Calculated properties

When Fe2Co2Ni2GaAl (P-4m2) is calculated with DFT-HSE06, the calculated band gap is 0.0 eV.
When rhombohedral Rb₂Pa₃UO₁₂ (R3̄m, rhombohedral) is calculated with DFT-HSE06, the calculated band gap is 0.0 eV.
We ran DFT-r2SCAN on Ni5P2 (Ibam) and found that its calculated band gap is 0.0 eV.
When NiPt (P4/nmm) is calculated with DFT-HSE06, the calculated band gap is 0.0 eV. When Pt0.5Ni0.5 (alloy, disordered fcc, Fm-3m) is measured, the band gap is 0 eV (a metal, no gap).
We ran DFT-HSE06 on monoclinic CdZnCl₄ (C2/m, monoclinic) and found that its calculated band gap is 5.2 eV.
When CaNi2O3(O2) (Pmmn) is calculated with DFT-HSE06, the calculated band gap is 1.9 eV.
We ran DFT-r2SCAN on La5AgSi2 (I4/mcm) and found that its calculated band gap is 0.0 eV.
When tetragonal AgMg₂GeSe₄ (I4̄2m, tetragonal) is calculated with DFT-HSE06, the calculated band gap is 0.0 eV.